First-principles data

[LDA on r2SCAN+rVV10 geometries] a free-standing (110) film of 6 cation layers cut from tetragonal (P42/nmc) HfO2, indexed on a 3.6 × 3.6 × 5.2 Å cell, with 2 HF taken up on each face per 26 Å² cell (remark: not checked against measurements; it may have no barrier to the lower form; the bare film was held to its symmetry; only metastable): total-energy change on adsorption per HF added to the pristine slab (negative if stabilizing) = -2.853 eV
[transition-state theory on HSE06-D3(BJ)//r2SCAN+rVV10] α-cristobalite SiO₂(101) surface with 4.9 single silanols/nm², etch step (*O)3Si(CH3) + HF(g) → (*O)2SiF(CH3) + *OH (HF breaking the Si-O back bond), simulation box with 1.63 nm² in-plane area (remark: r2SCAN+rVV10 missed its lab check on barriers): log10(r/s⁻¹) for barrier crossing per vacant site from the gas at 1 Torr and 25 °C = -15.7, log10(r/s⁻¹) for barrier crossing per vacant site from the gas at 1 Torr and 250 °C = -8.0, log10(r/s⁻¹) for barrier crossing per vacant site from the gas at 1 Torr and 600 °C = -3.8, log10 of the forward rate constant (s⁻¹) at 25 °C, starting from the adsorbed reactant = -14.7, log10 of the forward rate constant (s⁻¹) at 250 °C, starting from the adsorbed reactant = -3.1, log10 of the forward rate constant (s⁻¹) at 600 °C, starting from the adsorbed reactant = 3.0
[rev-vdW-DF2//r2SCAN+rVV10] bare TiN(100), reaction MoCl5 → MoCl4* + Cl* at a full inhibitor layer of ethanol (bound by EtOH → C2H5O* + ½ H2; 6.7 per nm²), less one molecule per cell,, 1.78 nm² cell (remark: not checked against measurements; from a constrained structure, not a true saddle): TS energy relative to separated reactants = -1.45 eV, Ea from the adsorbed state = 0.57 eV, ΔETS, inhibited minus uninhibited surface, each at its best site = 3.38 eV
[B2GP-PLYP-D3(BJ)//ωB97X-D3(BJ)] gas-phase dissociative electron attachment e⁻ + Ir(Me-amd)(CO) → Ir(Me-amd)⁻ (rearranged) + CO, Me-amd: N,N'-dimethylacetamidinato (remark: not checked against measurements; includes a large, rough spin-orbit shift; spin-contaminated): Eth (thermochemical, 0 K) = 2.77 eV
[LAK + Boltzmann transport with a constant mean free path] BaCu2Sb2 [P4/nmm], r2SCAN structure (remark: the same calculation in r2SCAN missed its lab check; so anisotropic that a polycrystal's value can lie far from the mean): 295 K ordinary Hall coeff. (low field, B along a, − for electrons, + for holes) = 7.47 ×10⁻¹⁰ m³/C, low-field ordinary Hall coeff. (295 K, B ∥ c, n-type negative) = 2.17 ×10⁻¹⁰ m³/C, orientationally averaged weak-field ordinary Hall coefficient at 295 K = 5.70 ×10⁻¹⁰ m³/C
[ωB97M-V/SMD//B3LYP-D4 with no outer waters] the aqueous equilibrium [Ge(OH)5]⁻ + C3H4O4 ⇌ [Ge(C3H2O4)(OH)3(H2O)]⁻ + H2O, ligand, in any protonation state: malonate (remark: not checked against measurements, and ωB97M-V/SMD's mean absolute error on binding constants is 8.1 log units): log K at 25 °C = 5.8, standard free energy of reaction (ΔG°_r, 25 °C) = -33.3 kJ mol⁻¹
[PBE0-D3(BJ)//ωB97X-D3(BJ)] gas-phase dissociative ionization e⁻ + Si(iPr)F2 → SiF2⁺ + iPr + 2 e⁻ (remark: not checked against measurements): Eth (thermochemical, 0 K) = 12.19 eV
[r2SCAN+rVV10] O vacancy with added F near the interface of amorphous HfO2 on monolayer WSe2, 2.0 Å deep in a-HfO₂, measured from interface 1 (remark: one site in one model; includes a wider rearrangement of the stack; not checked against measurements): binding energy of F relative to a free F atom (positive if bound), charge state +1 before and after binding = 7.42 eV
[transition-state theory on HSE06-D3(BJ)//r2SCAN+rVV10] amorphous Si3N4 with 4.3 NH2 and 4.3 NH per nm², reaction [C6H4N3]* + MoCl5 → Cl* + [C6H4N3]MoCl4 at a full inhibitor layer of benzotriazole (bound by benzotriazole + NH2* → C6H4N3* + NH3; 3.4 per nm²), 1.16 nm² cell, gas at 10 Pa (remark: not checked against measurements; from a constrained structure, not a true saddle; its edge-sharing tetrahedra may be unusually reactive; one patch of a glass that a learned potential made; the slab has a lower form; with estimated vibrations): log10 of net reaction events per site per second at 250 °C, disregarding competing reactions = -7.4, log10 of net reaction events per site per second at 400 °C, disregarding competing reactions = -6.2, log10 of net reaction events per site per second at 550 °C, disregarding competing reactions = -5.4
[r2SCAN+rVV10] ZrCl4 adsorbed on Si(100)-(2×1), with one Cl on each dimer atom, coverage 0.85 per nm², intact: sum of the net atomic Bader charges over the adsorbate = 0.00 e, vacuum level shift upon adsorption = 0.14 eV
[r2SCAN] C [Fd-3m], N migration by the interstitial mechanism, path: the lowest for long-range travel, charge 0: migration barrier = 1.92 eV
[PBE0-D3(BJ)] gas-phase reaction InCl3(NHMe2) → InCl3 + HNMe2: In-L bond length in the reactant (L = leaving ligand, bound through N) = 2.271 Å, total Wiberg-Mayer bond order to the leaving ligand = 0.39, relaxed force constant of the breaking bond = 111 N/m, total Bader charge of the departing ligand in the reactant complex = 0.16 e, electronic bond dissociation energy without fragment relaxation = 170 kJ mol⁻¹
[harmonic transition-state theory on RPBE//rev-vdW-DF2] Al(CH₃)₂Cl* → Al(CH₃)₂* + Cl* on Al-terminated θ-CuAl₂(001) with 21.9 Cu/nm² preadsorbed, slab area 1.46 × 10⁻¹⁴ cm² per cell (remark: the surface itself rearranges; the layer rearranges into a lower form than its reference; an adsorbed state may be short-lived; the layer has a lower arrangement that the search missed; the barrier may be too high, as the path starts above the reactants' lowest state; counts from the reactant's rearranged layer; the top may be too high, as its layer is in a higher form than the reactant's; the layer is metastable): log10 of the site-normalized backward rate constant in s⁻¹ at unit coverages, 300 °C = 0.9
[harmonic transition-state theory on RPBE//rev-vdW-DF2] dissociation of adsorbed Si₂H₆ to adsorbed SiH₃SiH₂ and H on Ir(111) with 3.1 preadsorbed acetylacetonate ligands per nm², 1.61 nm² cell, acac: acetylacetonate (remark: the layer has a lower arrangement that the search missed; the barrier may be too high, as the path starts above the reactants' lowest state; the layer rearranges into a higher form than its reference, and a lower one may exist; the search may have missed a lower arrangement of the layer; the saddle is mainly another motion than the bond's breaking): decadic logarithm of the reactive sticking coefficient at 300 °C in the absence of blocking by the layer = -19.6
[RPBE//rev-vdW-DF2] SiH₄(ads) → SiH₃(ads) + H(ads) on Ni-terminated δ-Ni₂Si(100) (axes b < a < c) (remark: not checked against measurements): energy of reaction with all species adsorbed separately = -0.38 eV
[r2SCAN] non-crystalline In–Ga–Zn oxide with [In]:[Ga]:[Zn] = 1:1:2, Ga atom (bonded to 4 O; 2.53 Å from the defect) at interstitial H (charge -1; as H on metal; nearest metals Zn at 1.7 Å, Zn at 1.7 Å, Ga at 2.5 Å, Zn at 3.0 Å and Ga at 3.2 Å) (remark: not checked against measurements; a learned potential made the glass; usually not the lowest form at this charge; without the cell's charged background, about 0.2 eV higher per unit of positive charge; with the core hole its sign may differ): initial-state ΔBE(Ga 1s) vs. the Ga mean in the defect-free film = 0.20 eV, initial-state Ga 1s core-level binding energy shift relative to the same atom in the defect-free structure = -0.14 eV